According to RPBE//rev-vdW-DF2, the reaction CH2CH2I* → CH2CHI* + H* on Ni(111) (remark: the path may rise further; only an estimate, as no saddle converged; a reactant or product has no intact minimum; further bonds break past the saddle) has an intrinsic activation energy of the surface step, from the adsorbed reactant of 0.02 eV.